Calculated properties

Crystal & Space group & Case & Method & Remark & Total energy with respect to the Cm structure [meV atom⁻¹] \\
\hline
ordered CdSe0.5Te0.5 & R3m & - & bond-order (force field) & - & 6.07 \\
ordered InP0.5As0.5 & R3m & - & PET-OMat-S (machine-learned potential) & - & 2.99 \\
zinc-blende Si0.5Ge0.5 & F-43m & - & PET-MAD-S 1.6 (machine-learned potential) & - & 8.09 \\
rhombohedral CdSnO3 & - & - & DFT (PBEsol) & - & -116.7 \\
ordered Ga0.5Al0.5N & P3m1 & - & PET-OMat-S+D3(BJ) (machine-learned potential) & - & 2.55 \\
MgZnO2 & R-3m & - & DFT (PBEsol) & - & -3.70 \\
ordered In0.5Al0.5N & I-42d & - & DFT (r2SCAN) & - & -51.03 \\
CuAu-I ordered InGaAs2 & P-4m2 & - & DFT (LDA) & - & 6.21 \\
CdMnS2 & R3m & - & WC & not the ground state; doubtful: it includes the strain energy of another functional's geometry & 13.23 \\
3C-SiC & - & - & non-SCC DFTB (tight binding) & - & -515.4 \\
NaLaZr2O6 & Imm2 & - & DFT (PBEsol) & - & -22.20 \\
Zn2SSe & P-4m2 & - & DFT (PBEsol) & - & 3.71 \\
ZnS & P6_3/mmc & - & DFT (r2SCAN) & - & 338.8 \\
HfCu & Pm-3m & - & PW91 & doubtful: it includes the strain energy of another functional's geometry & 32.77 \\
CuZr & R-3m & - & WC & doubtful: it includes the strain energy of another functional's geometry & 334.0 \\
SiSn & P63mc & - & GFN1-xTB (tight binding) & - & 197.8 \\
LiNbO3-type ZnSnO3 & - & - & DFT (PBEsol) & doubtful & -155.5 \\
orthorhombic LaYO3 & Pnma & initial space group Pna21 & DFT (PBE) & - & -23.91 \\
zinc-blende GeC & - & - & MACE-MPA-0 (machine-learned potential) & - & -308.9 \\
ordered CdSe0.25Te0.75 & R3m & - & SevenNet-0 (machine-learned potential) & - & 2.08 \\
SnSi2 & I4/mmm & - & DFT (PBE) & doubtful: it includes the strain energy of another functional's geometry & 228.2 \\
PbSnS2 & R-3m & - & DFT (PBEsol) & doubtful: it includes the strain energy of another functional's geometry & 0.20 \\
GaAlAs2 & P3m1 & - & DFT (PBEsol) & doubtful: it includes the strain energy of another functional's geometry & 0.03 \\
SiO2 & P6_222 & - & BKS (force field) & doubtful & -153.4 \\
ordered In0.5Al0.5Sb & P-4m2 & - & DFT (PBEsol) & - & -98.95 \\
ordered Mg0.5Cd0.5Te & I-42d & - & r2SCAN+rVV10 & - & -2.03 \\
Ta2O5 & I4/mmm & - & LAK & doubtful: it includes the strain energy of another functional's geometry & 88.60 \\